FeBe2Si [F-43m] by r²SCAN -> density 4.42 g/cm³, energy above competing phases 256 meV/atom, cohesive energy 4.19 eV/atom, states at Fermi level 0.52 per eV per atom